Computed values

Compound & Symmetry & Functional & Density of states N(E) averaged over approximately EF ± 0.4 eV [states/eV per atom] \\
\hline
tetragonal W-Pd-In compound WPd12In3 & No. 123 & r²SCAN & 0.472 \\